Calculated properties

Task: estimate the r²SCAN+rVV10 result for Si$_{5}$H$_{12}$ adsorbate on the clean (111) surface of copper (adsorbed as the whole molecule, 1.14 per square nanometre) (remark: partly dissociated, with a bond stretched by over 18%; at best metastable, as a reacted form is lower in r2SCAN+rVV10).
Answer: surface preparation energy (distortion to the adsorption geometry) 0.18 eV, E$_{def}$(adsorbate) 4.69 eV, interaction energy of the strained adsorbate and surface in the distortion/interaction analysis -7.67 eV and nonlocal dispersion contribution to the adsorption energy -0.94 eV

Q: What does r²SCAN+rVV10 give for MoO2Cl2 adsorbed on Ge(100)-(2×1), with one OH and one H on each dimer, and every OH on the same side of the row (coverage 0.78 per nm², intact)?
A: The surface preparation energy (distortion to the adsorption geometry) is 0.17 eV, the E$_{def}$(adsorbate) is 0.69 eV, the interaction energy of the strained adsorbate and surface in the distortion/interaction analysis is -2.04 eV, the nonlocal dispersion contribution to the adsorption energy is -0.38 eV, the change in zero-point vibrational energy on adsorption is 0.02 eV and the maximum harmonic frequency of the adsorbate is 977 1/cm.

Task: estimate the r²SCAN+rVV10 result for H$_{2}$S on suspended monolayer hexagonal BN (adsorbed as the whole molecule, 0.74 per square nanometre).
Answer: surface preparation energy (distortion to the adsorption geometry) 0.00 eV, E$_{def}$(adsorbate) 0.00 eV, interaction energy of the strained adsorbate and surface in the distortion/interaction analysis -0.17 eV, nonlocal dispersion contribution to the adsorption energy -0.10 eV, change in zero-point vibrational energy on adsorption 0.03 eV and maximum harmonic frequency of the adsorbate 2700 1/cm

Task: estimate the r²SCAN+rVV10 result for CoCp(CO)2 adsorbed on bare monoclinic HfO2(-111) (adsorbed as the whole molecule, 0.76 per square nanometre).
Answer: surface preparation energy (distortion to the adsorption geometry) 1.83 eV, E$_{def}$(adsorbate) 2.14 eV, interaction energy of the strained adsorbate and surface in the distortion/interaction analysis -5.59 eV and nonlocal dispersion contribution to the adsorption energy -0.66 eV

Task: estimate the r²SCAN+rVV10 result for SiMe4 adsorbed on bare α-Al2O3(0001) (coverage 0.73 per nm², intact).
Answer: surface preparation energy (distortion to the adsorption geometry) 0.17 eV, E$_{def}$(adsorbate) 0.11 eV, interaction energy of the strained adsorbate and surface in the distortion/interaction analysis -1.08 eV and nonlocal dispersion contribution to the adsorption energy -0.31 eV

Q: What does r²SCAN+rVV10 give for BuPO3H2 adsorbed on Mo(110), with half a layer of O in threefold hollows (2×1) (adsorbed as the whole molecule, 0.55 per square nanometre) (remark: at best metastable, as a reacted form is lower in r2SCAN+rVV10)?
A: The surface preparation energy (distortion to the adsorption geometry) is 0.25 eV, the E$_{def}$(adsorbate) is 0.72 eV, the interaction energy of the strained adsorbate and surface in the distortion/interaction analysis is -3.43 eV and the nonlocal dispersion contribution to the adsorption energy is -0.72 eV.

Task: estimate the r²SCAN+rVV10 result for adsorbed H$_{2}$O on amorphous SiO$_{2}$ at an OH coverage of 4.1 groups per nm² (adsorbed as the whole molecule, 0.69 per square nanometre) (remark: one small patch, and a learned potential made the glass; the surface is metastable, as it has a lower form).
Answer: surface preparation energy (distortion to the adsorption geometry) 0.08 eV, E$_{def}$(adsorbate) 0.01 eV, interaction energy of the strained adsorbate and surface in the distortion/interaction analysis -0.87 eV, nonlocal dispersion contribution to the adsorption energy -0.10 eV, change in zero-point vibrational energy on adsorption 0.10 eV and maximum harmonic frequency of the adsorbate 3827 1/cm

Q: What does r²SCAN+rVV10 give for AlCl3 on the clean SrO-terminated tetragonal SrTiO3(001) surface (coverage 0.83 per nm², intact) (remark: the real surface's reconstruction is left out)?
A: The surface preparation energy (distortion to the adsorption geometry) is 0.77 eV, the E$_{def}$(adsorbate) is 0.99 eV, the interaction energy of the strained adsorbate and surface in the distortion/interaction analysis is -6.26 eV, the nonlocal dispersion contribution to the adsorption energy is -0.32 eV, the change in zero-point vibrational energy on adsorption is 0.04 eV and the maximum harmonic frequency of the adsorbate is 838 1/cm.

Q: What does r²SCAN+rVV10 give for HfCl$_{4}$ on a Si(100)-(2×1) slab whose dimer atoms each carry one H (adsorbed as the whole molecule, 0.85 per square nanometre)?
A: The surface preparation energy (distortion to the adsorption geometry) is 0.03 eV, the E$_{def}$(adsorbate) is 0.11 eV, the interaction energy of the strained adsorbate and surface in the distortion/interaction analysis is -0.60 eV, the nonlocal dispersion contribution to the adsorption energy is -0.36 eV, the change in zero-point vibrational energy on adsorption is 0.01 eV and the maximum harmonic frequency of the adsorbate is 387 1/cm.

Q: What does r²SCAN+rVV10 give for NMe3 adsorbed on bare θ-TaN(0001), ending in Ta (coverage 1.12 per nm², intact) (remark: the surface is metastable, as it has a lower form)?
A: The surface preparation energy (distortion to the adsorption geometry) is 0.15 eV, the E$_{def}$(adsorbate) is 0.08 eV, the interaction energy of the strained adsorbate and surface in the distortion/interaction analysis is -1.61 eV and the nonlocal dispersion contribution to the adsorption energy is -0.45 eV.

Q: What does r²SCAN+rVV10 give for N$_{2}$O adsorbed on the clean anatase TiO$_{2}$(101) surface (adsorbed as the whole molecule, 0.86 per square nanometre)?
A: The surface preparation energy (distortion to the adsorption geometry) is 0.06 eV, the E$_{def}$(adsorbate) is 0.01 eV, the interaction energy of the strained adsorbate and surface in the distortion/interaction analysis is -0.59 eV, the nonlocal dispersion contribution to the adsorption energy is -0.17 eV, the change in zero-point vibrational energy on adsorption is 0.04 eV and the maximum harmonic frequency of the adsorbate is 2382 1/cm.

Task: estimate the r²SCAN+rVV10 result for MoF$_{6}$ on AlN(0001) terminated by a 3:1 mix of NH$_{2}$ and NH$_{3}$ on the top Al atoms (adsorbed as the whole molecule, 1.00 per square nanometre) (remark: the gap nearly closes, so it's sensitive to the cell and method; the slab has an unscreened polarization field).
Answer: surface preparation energy (distortion to the adsorption geometry) 0.08 eV, E$_{def}$(adsorbate) 0.08 eV, interaction energy of the strained adsorbate and surface in the distortion/interaction analysis -0.71 eV and nonlocal dispersion contribution to the adsorption energy -0.22 eV

Q: What does r²SCAN+rVV10 give for trisilylamine adsorbed on a free monolayer of MoS2, with one top S in 16 missing (coverage 0.72 per nm², intact)?
A: The surface preparation energy (distortion to the adsorption geometry) is 0.00 eV, the E$_{def}$(adsorbate) is 0.01 eV, the interaction energy of the strained adsorbate and surface in the distortion/interaction analysis is -0.51 eV and the nonlocal dispersion contribution to the adsorption energy is -0.37 eV.

Task: estimate the r²SCAN+rVV10 result for pyridine adsorbed on bare Ti(0001) (coverage 0.84 per nm², intact) (remark: the slab's magnetism is unchecked; the slab's magnetism is probably much exaggerated).
Answer: surface preparation energy (distortion to the adsorption geometry) 0.54 eV, E$_{def}$(adsorbate) 7.94 eV, interaction energy of the strained adsorbate and surface in the distortion/interaction analysis -13.69 eV and nonlocal dispersion contribution to the adsorption energy -0.60 eV

Q: What does r²SCAN+rVV10 give for TiCl4 adsorbed on 4H-SiC(000-1), with one H on each top C atom (coverage 1.02 per nm², intact) (remark: the gap nearly closes, so it's sensitive to the cell and method)?
A: The surface preparation energy (distortion to the adsorption geometry) is 0.00 eV, the E$_{def}$(adsorbate) is 0.00 eV, the interaction energy of the strained adsorbate and surface in the distortion/interaction analysis is -0.39 eV, the nonlocal dispersion contribution to the adsorption energy is -0.29 eV, the change in zero-point vibrational energy on adsorption is 0.00 eV and the maximum harmonic frequency of the adsorbate is 500 1/cm.

Q: What does r²SCAN+rVV10 give for SiH$_{3}$(NiPr$_{2}$) adsorbate on the clean (111) surface of iridium (adsorbed as the whole molecule, 0.98 per square nanometre) (remark: at best metastable, as a reacted form is lower in r2SCAN+rVV10)?
A: The surface preparation energy (distortion to the adsorption geometry) is 0.00 eV, the E$_{def}$(adsorbate) is 0.02 eV, the interaction energy of the strained adsorbate and surface in the distortion/interaction analysis is -0.95 eV and the nonlocal dispersion contribution to the adsorption energy is -0.68 eV.